Computed values

We ran rev-vdW-DF2 on the band of the O-H stretch of OH bonded to Hf and Si (one mode per cell) at the reacting site after the step Hf-O-H* + SiH(NMe2)3 → Hf-O-SiH(NMe2)2* + HNMe2 (earlier: HfCl4 binds at O-H and loses Cl as HCl, then H2O replaces the grafted group's Cl with OH, releasing HCl (three times)) on α-cristobalite SiO2(101) with a single-silanol density of 4.9 nm⁻² (1.6 nm² cell) (remark: the product may have lower forms) and found that its bond length averaged over the stretching bonds is 0.980 Å.
When the band of the O-H stretch of weakly hydrogen-bonded OH bonded to two Zr (one mode per cell) at the reacting site after the step O-H* + MoO2Cl2 → O-MoO2Cl* + HCl on hydroxylated (001) face of monoclinic-phase ZrO2 with bridge-bonded OH at an areal density of 7.5 nm⁻² (1.1 nm² cell) is calculated with r2SCAN+rVV10 (remark: the product may have lower forms), the bond length averaged over the stretching bonds is 0.966 Å, the k∥ (Cartesian, interatomic, along the bond) is 46.9 eV/Å² and the H-bond contact distance between H and Cl is 2.44 Å.
When the band of the symmetric Ta-Cl stretch of Cl bonded to Ru and Ta (mixed with the Ru-Cl stretch of Cl bonded to Ru and Ta; one mode per cell) at the reacting site after the step TaCl5 → TaCl4* + Cl* on bare ruthenium (0001) substrate (1.0 nm² cell) is calculated with r2SCAN+rVV10 (remark: the product may have lower forms), the bond length averaged over the stretching bonds is 2.438 Å, the k∥ (Cartesian, interatomic, along the bond) is 6.0 eV/Å² and the assigned motion's contribution to the vibrational band is 79 %.
When the band of the antisymmetric Al-C stretch of CH3 bonded to Al (mixed with the rock of CH3 bonded to Al; the higher in wavenumber of 2 such; 2 modes per cell) at the reacting site after the step O-SiMe3* + Al2Me6 → O-Al2Me5* + SiMe4 (earlier: SiMe3(NMe2) binds at O-H and loses NMe2 as HNMe2) on (0001)-oriented α-Al2O3 with a hydroxylated surface (15.3 bridging OH sites/nm²) (1.4 nm² cell) is calculated with rev-vdW-DF2 (remark: the product may have lower forms), the bond length averaged over the stretching bonds is 1.980 Å.